## CdSn3O4 (P4mm)
vdW-DF-cx results
reciprocal of the direction-averaged inverse hole effective mass: 0.995 m_0

## TiSi4C5 (I-4m2)
GGA-PBEsol results
reciprocal of the direction-averaged inverse hole effective mass: 0.621 m_0

## Li16Nb2N8O (R-3), (0001) biaxial strain, ε = +0.8%
GGA-PBE results
remark: doubtful
reciprocal of the direction-averaged inverse hole effective mass: 2.683 m_0

## ordered CuGa0.5Al0.5O2 (P-3m1)
GGA-PBEsol results
remark: doubtful
reciprocal of the direction-averaged inverse hole effective mass: 4.002 m_0

## SnSi4C5 (P3m1), +3.38% shear strain between [1-100] and [11-20]
r²SCAN results
reciprocal of the direction-averaged inverse hole effective mass: 0.590 m_0

## Li6AsO5Cl (F-43m)
rSCAN results
remark: doubtful
reciprocal of the direction-averaged inverse hole effective mass: 2.872 m_0

## cubic InP (F-43m), +2% axial strain in the [111] direction
RPBE results
reciprocal of the direction-averaged inverse hole effective mass: 0.083 m_0
strain energy per atom: 3.008 meV atom⁻¹
stress along the uniaxial loading direction (positive for tension): 1.945 GPa
expt.: unstrained InP (F-43m): hole mass = 0.4 m_e (298 K)

## alpha-NaVO3 (C2/c)
GGA-PBEsol results
remark: doubtful
reciprocal of the direction-averaged inverse hole effective mass: 4.276 m_0